Calculated properties

[HSEsol] YCu4Ga in No. 65: electronic density of states near the Fermi level (within about 0.4 eV) = 0.362 states/eV per atom